First-principles data

Q: What does DFT-r2SCAN give for the (10-17) facet of rhombohedral Ti4N3 (space group R-3m)?
A: The E_vac − E_F is 3.36 eV.

Task: estimate the r²SCAN+rVV10 result for the (112) facet of orthorhombic BaIrIn2 (space group Cmcm).
Answer: E_vac − E_F 3.31 eV

Q: What does r²SCAN+rVV10 give for the (131) surface of ZrPt (space group Cmcm)?
A: The E_vac − E_F is 3.86 eV.

Q: What does DFT-r2SCAN give for the (100) facet of orthorhombic Y4C5 (space group Pbam)?
A: The E_vac − E_F is 3.39 eV.

Q: What does DFT-PBEsol give for the (012) facet of orthorhombic Ag3Au2Sn (space group Fddd)?
A: The E_vac − E_F is 4.66 eV.

Task: estimate the DFT-r2SCAN result for the (210) facet of orthorhombic MgGaAl (space group Pnma).
Answer: E_vac − E_F 3.98 eV

Q: What does DFT-r2SCAN give for the (001) facet of tetragonal Pt4Cu3Ge (space group I4/mmm)?
A: The E_vac − E_F is 4.59 eV.

Q: What does r²SCAN+rVV10 give for the (130) facet of orthorhombic LaPdCd2 (space group Cmcm)?
A: The E_vac − E_F is 3.66 eV.

Task: estimate the DFT-r2SCAN result for the (111) facet of cubic Zr12Tl3Sn (space group Im-3m).
Answer: E_vac − E_F 4.10 eV

Task: estimate the DFT-r2SCAN result for the (211) facet of orthorhombic YMg4Pd (space group Pmma).
Answer: E_vac − E_F 3.53 eV

Q: What does DFT-r2SCAN give for the (210) facet of orthorhombic TaGa2 (space group Pnma)?
A: The E_vac − E_F is 4.55 eV.

Q: What does DFT-r2SCAN give for the (001) facet of orthorhombic Fe5Al6 (space group Immm)?
A: The E_vac − E_F is 4.41 eV.

Q: What does DFT-r2SCAN give for the (010) facet of orthorhombic Ba3In (space group Pnma)?
A: The E_vac − E_F is 2.29 eV.

Q: What does DFT-r2SCAN give for the (0001) facet of hexagonal Mn3Ge?
A: The E_vac − E_F is 4.20 eV.

Task: estimate the DFT-r2SCAN result for the (100) facet of tetragonal BaHg2Sn2 (space group P4/nmm).
Answer: E_vac − E_F 3.66 eV

Q: What does DFT-r2SCAN give for the (100) facet of tetragonal Ti5AlSb2 (space group I4/mcm)?
A: The E_vac − E_F is 4.19 eV.

Task: estimate the DFT-r2SCAN result for the (10-11) surface of LiFe6Ge4 (space group R-3m).
Answer: E_vac − E_F 4.18 eV

Q: What does DFT-r2SCAN give for the (103) facet of tetragonal Rh3ZnAl2 (space group P4/mmm)?
A: The E_vac − E_F is 4.72 eV.

Task: estimate the r²SCAN+rVV10 result for the (02-1) surface of CuS2Br6 (space group P-1).
Answer: E_vac − E_F 5.53 eV

Task: estimate the DFT-r2SCAN result for the (10-12) facet of hexagonal Ti2GeN (space group P6_3/mmc).
Answer: E_vac − E_F 3.59 eV

Q: What does DFT-r2SCAN give for the (021) facet of orthorhombic PaSc2Fe (space group Pnma)?
A: The E_vac − E_F is 3.50 eV.

Q: What does r²SCAN+rVV10 give for the (112) facet of tetragonal LaCu2In2 (space group P4/nmm)?
A: The E_vac − E_F is 3.95 eV.

Q: What does DFT-r2SCAN give for the (101) facet of monoclinic Sc5GeSe5 (space group C2/m)?
A: The E_vac − E_F is 3.82 eV.

Q: What does DFT-r2SCAN give for the (110) surface of SrGe2 (space group I41/amd)?
A: The E_vac − E_F is 3.44 eV.

Q: What does DFT-r2SCAN give for the (112) facet of tetragonal ordered Hf0.2Zr0.8C (space group I4/mmm)?
A: The E_vac − E_F is 3.73 eV.

Q: What does DFT-r2SCAN give for the (331) facet of cubic Gd2RhIr (space group Fm-3m)?
A: The E_vac − E_F is 3.32 eV.

Q: What does DFT-r2SCAN give for the (211) surface of Au (space group Fm-3m)?
A: The E_vac − E_F is 5.08 eV.
In experiments on Au (Fm-3m), the work function is 5.3 eV (approximate).

Q: What does DFT-r2SCAN give for the (310) surface of Nd5GeSe4 (space group I4/m)?
A: The E_vac − E_F is 2.69 eV.

Q: What does DFT-r2SCAN give for the (101) surface of Ni5B3 (space group I4/mcm) (no spin)?
A: The E_vac − E_F is 5.06 eV.

Task: estimate the DFT-r2SCAN result for the (10-11) facet of hexagonal YScB4 (space group P6/mmm).
Answer: E_vac − E_F 3.34 eV

Q: What does r²SCAN+rVV10 give for the (310) surface of Y5Bi4Te (space group I4/m)?
A: The E_vac − E_F is 3.56 eV.

Q: What does DFT-r2SCAN give for the (100) facet of tetragonal NiRhSn4 (space group P4/mmm) (ISPIN = 1)?
A: The E_vac − E_F is 4.47 eV.